When TaRh (201) [P4/mmm, tetragonal] is calculated with r2SCAN, the work function is 4.4 eV.
When Ca3PtN (100) [Pnma, orthorhombic] is calculated with r2SCAN, the work function is 2.6 eV.
When Ti2AgBe2 (211) [P4/mbm, tetragonal] is calculated with r2SCAN, the work function is 4.2 eV.
When the (021) surface of LaPO [Cmcm] is calculated with r2SCAN, the work function is 3.9 eV.
When the (013) surface of ZrNiIr [Imma] (no spin) is calculated with r2SCAN, the work function is 4.3 eV.
When the (11-3) surface of Pd2Cu5 [C2/c] is calculated with r2SCAN, the work function is 4.8 eV.
When Y2Bi2O (201) [C2/m, monoclinic] is calculated with r²SCAN+rVV10, the work function is 4.2 eV.
When TlAs (102) [P4/nmm, tetragonal] is calculated with r²SCAN+rVV10, the work function is 4.5 eV.
When Hf2TiN3 (01-13) [P-3m1, trigonal] is calculated with r2SCAN, the work function is 2.8 eV.
We ran r2SCAN on YCu6Al6 (031) [Immm, orthorhombic] and found that its work function is 4.3 eV.
When the (10-10) surface of Y2GaSe [P63/mmc] is calculated with r²SCAN+rVV10, the work function is 2.7 eV.
When MnGaAl2 (111) [I4/mmm, tetragonal] is calculated with r2SCAN, the work function is 4.2 eV.